| Compound | Space group | Case | Method | Result |
|---|---|---|---|---|
| In3ScO6 | R3 | -2.25% biaxial strain in the (0001) plane | MACE-MPA-0+D3(BJ) (machine-learned potential) | volume 12.4 Å^3/atom |
| CdSiNSb | P3m1 | P = 1.5 GPa | DFT (r2SCAN) | relative volume variation -1.998 % |